Calculated properties

crystal  system  method  remark  result
a Si vacancy near the interface of SiO2 on Si(110)  6.7 Å into the Si from interface 1, at a site bonded to 4 Si  HSE06  one site in one model; one charge is only metastable; a nearby site is lower; a lower state of another sort isn't counted; this method missed its lab check  unrelaxed charge transition level (+2 → +1, initial-state geometry) with respect to the valence band top of Si -0.05 eV; lattice relaxation energy following the vertical +2 → +1 transition 0.20 eV; unrelaxed charge transition level (+1 → +2, initial-state geometry) with respect to the valence band top of Si -0.40 eV; lattice relaxation energy following the vertical +1 → +2 transition 0.15 eV; mass-weighted structural difference between the equilibrium geometries in charge states +2 and +1 3.9 amu^½ Å
Si$_4$O$_5$N$_2$/Si(001) interface  Si dangling bond (backed by three Si, a model of the Pb1 centre) near the interface, in the silicon, 1.1 Å away from interface 2  HSE06  one site in one model; this method failed its lab check  unrelaxed charge transition level (+1 → 0, initial-state geometry) with respect to the valence band top of Si 0.47 eV; lattice relaxation energy following the vertical +1 → 0 transition 0.35 eV; unrelaxed charge transition level (0 → +1, initial-state geometry) with respect to the valence band top of Si -0.23 eV; lattice relaxation energy following the vertical 0 → +1 transition 0.36 eV; mass-weighted structural difference between the equilibrium geometries in charge states +1 and 0 2.8 amu^½ Å